When a sheet of BiSbSeTe2 is calculated with HSEsol, the conduction band minimum below the vacuum level is 4.54 eV.

We ran DFT-r2SCAN on Pt substituting for Rh (Pt_Rh) in Ca2Rh (Fm-3m) (1 in 16) and found that its average DOS within approximately ±0.4 eV of the Fermi level is 0.606 states/eV per atom.

We ran r²SCAN+SOC on a (10-10) film of SrLaIn (about 10 Å thick) and found that its work function Φ is 3.21 eV.

We ran DFT-HSE06 on a neutral O vacancy (site 5 of 5) in MgCdZn3O5 (Cm) (30-atom cell, from the pure elements) (remark: doubtful: it includes the strain energy of another functional's geometry) and found that its E_f is 3.19 eV.

We ran r²SCAN+rVV10 on Hf3VO8 (C2/m) and found that its max. atomic spin moment m_s is 0.881 Bohr magnetons.

When InGaSe2 (P-1) is calculated with DFT (LDA) (remark: doubtful: it includes the strain energy of another functional's geometry), the E_form is -0.44 eV atom⁻¹.

We ran r²SCAN+SOC on the (001) surface of PtAu5Cu6 (Immm) (11.8 Å film) (remark: doubtful: it includes the strain energy of another functional's geometry) and found that its E_surf is 1.40 J/m^2.

When ordered CrAl0.5In0.5Se3 (Cm) is calculated with DFT-HSE06 (remark: doubtful: it includes the strain energy of another functional's geometry), the energy of mixing ΔE_mix (reference states: CrAlSe3 and CrInSe3, both in space group Cmc21) is 8.924 meV per atom.

When the neutral Au vacancy (V_Au) (site 3 of 5) in Ca4Au5Si3 (Cm) (36-atom cell, from the pure elements) is calculated with mBEEF (remark: doubtful: it includes the strain energy of another functional's geometry), the E_f is 1.69 eV.

We ran optB88-vdW on Au substituting for Ta (Au_Ta) (site 1 of 2) in TaSe3 (tantalum triselenide) (P2_1/m) (1 in 12) (remark: doubtful: it includes the strain energy of another functional's geometry) and found that its substitution energy is 4.45 eV.

We ran DFT-r2SCAN on the (100) surface of Pd2Zn5 (P4/mbm) (13.1 Å film) and found that its work function Φ is 4.36 eV.

We ran DFT-HSE06 on Ga7As5Sb2 (Imm2) and found that its calculated largest E_g near the Fermi energy is 0.620 eV and its calculated highest occupied to lowest unoccupied eigenvalue gap is 0.620 eV.